compound; symmetry; method; ΔHf [eV per atom]
Y4Fe3CoB4; P-4m2; r²SCAN; -0.33